At the r2SCAN meta-GGA level, monoclinic Ca₂TiNbN₄ (#10) shows a permittivity at 633 nm (ε1) of 8.3 and a permittivity at 633 nm (ε2) of 2.3.
According to r2SCAN meta-GGA, tetragonal LaY₂InN (#123) has a permittivity at 633 nm (ε1) of 0.16 and a permittivity at 633 nm (ε2) of 17.
At the r2SCAN meta-GGA level, tetragonal Ag₂ZrSn (#123) shows a permittivity at 633 nm (ε1) of 6.1 and a permittivity at 633 nm (ε2) of 14.
According to r2SCAN meta-GGA, trigonal CaMgPt₂Al₂ (#164) has a permittivity at 633 nm (ε1) of -6.2 and a permittivity at 633 nm (ε2) of 13.
According to r2SCAN meta-GGA, hexagonal CaAlGe (#187) has a permittivity at 633 nm (ε1) of 6.8 and a permittivity at 633 nm (ε2) of 7.2.
At the r2SCAN+rVV10 level, rocksalt NpBi shows a permittivity at 633 nm (ε1) of 8.9 and a permittivity at 633 nm (ε2) of 11.
At the r2SCAN meta-GGA level, Hf4InSnC2 (P-6m2) shows a permittivity at 633 nm (ε1) of 0.78 and a permittivity at 633 nm (ε2) of 16.
At the r2SCAN meta-GGA level, tetragonal Pd₉Au₂Bi (#123) shows a permittivity at 633 nm (ε1) of -10 and a permittivity at 633 nm (ε2) of 19.
At the r2SCAN meta-GGA level, tetragonal CsSn₄O₈ (#87) shows a permittivity at 633 nm (ε1) of 1.6 and a permittivity at 633 nm (ε2) of 0.24.
According to r2SCAN meta-GGA, tetragonal Nb₄Ru₅Al (#123) has a permittivity at 633 nm (ε1) of 15 and a permittivity at 633 nm (ε2) of 28.
According to r2SCAN meta-GGA, Mg3AgBi (P21/m) has a permittivity at 633 nm (ε1) of -5.4 and a permittivity at 633 nm (ε2) of 24.
According to r2SCAN meta-GGA, orthorhombic La₃MgCu₃ (#63) has a permittivity at 633 nm (ε1) of -12 and a permittivity at 633 nm (ε2) of 17.
According to r2SCAN meta-GGA, orthorhombic Y₃Mg₂Pd₂CuAl (#38) has a permittivity at 633 nm (ε1) of -5.8 and a permittivity at 633 nm (ε2) of 18.
According to r2SCAN meta-GGA, Sc3NiPt2 (P4/mmm) has a permittivity at 633 nm (ε1) of -5.2 and a permittivity at 633 nm (ε2) of 7.3.
According to r2SCAN meta-GGA, NbPd6Bi (P4/mmm) has a permittivity at 633 nm (ε1) of 3.0 and a permittivity at 633 nm (ε2) of 32.
At the r2SCAN meta-GGA level, orthorhombic TiMo₃ (#71) shows a permittivity at 633 nm (ε1) of -3.6 and a permittivity at 633 nm (ε2) of 32.
At the r2SCAN meta-GGA level, hexagonal Y₄C₂TeS (#187) shows a permittivity at 633 nm (ε1) of 8.9 and a permittivity at 633 nm (ε2) of 6.1.
According to r2SCAN meta-GGA, cubic YPt₄In (#216) has a permittivity at 633 nm (ε1) of 8.5 and a permittivity at 633 nm (ε2) of 27.
According to r2SCAN meta-GGA, rhombohedral Ag₃Ti₃S₈ (#166) has a permittivity at 633 nm (ε1) of 5.4 and a permittivity at 633 nm (ε2) of 9.5.
At the r2SCAN meta-GGA level, hexagonal YHfNi₂P₂ (#194) shows a permittivity at 633 nm (ε1) of 0.49 and a permittivity at 633 nm (ε2) of 12.
At the r2SCAN meta-GGA level, tetragonal La₂AgAu₃Ge₄ (#115) shows a permittivity at 633 nm (ε1) of 1.4 and a permittivity at 633 nm (ε2) of 21.
At the r2SCAN meta-GGA level, orthorhombic ScRuH (#51) shows a permittivity at 633 nm (ε1) of 5.6 and a permittivity at 633 nm (ε2) of 21.
At the r2SCAN meta-GGA level, tetragonal ScTaRu (#139) shows a permittivity at 633 nm (ε1) of 6.5 and a permittivity at 633 nm (ε2) of 25.
At the r2SCAN meta-GGA level, FeNi2Zn (Pmmm) shows a permittivity at 633 nm (ε1) of -4.9 and a permittivity at 633 nm (ε2) of 20.
At the r2SCAN meta-GGA level, hexagonal Nb₃NiAl₃Ge₂ (#189) shows a permittivity at 633 nm (ε1) of 0.03 and a permittivity at 633 nm (ε2) of 17.
According to r2SCAN meta-GGA, tetragonal Mg₄Ag₅In (#123) has a permittivity at 633 nm (ε1) of -18 and a permittivity at 633 nm (ε2) of 22.
At the r2SCAN meta-GGA level, hexagonal Ti₂NiP₂ (#194) shows a permittivity at 633 nm (ε1) of 1.0 and a permittivity at 633 nm (ε2) of 16.
At the r2SCAN meta-GGA level, tetragonal Pd₂InGa (#123) shows a permittivity at 633 nm (ε1) of -3.4 and a permittivity at 633 nm (ε2) of 12.
According to r2SCAN meta-GGA, Pd2ZnAl (P4/mmm) has a permittivity at 633 nm (ε1) of -9.2 and a permittivity at 633 nm (ε2) of 3.6.
According to r2SCAN+rVV10, rhombohedral Ba₂CoIr (#160) has a permittivity at 633 nm (ε1) of 1.9 and a permittivity at 633 nm (ε2) of 14.
At the r2SCAN meta-GGA level, SrHf3N4 (P63/mmc) shows a permittivity at 633 nm (ε1) of -7.3 and a permittivity at 633 nm (ε2) of 2.7.
At the r2SCAN+U level, BiCoRuO6 (P312) shows a permittivity at 633 nm (ε1) of 0.96 and a permittivity at 633 nm (ε2) of 7.9.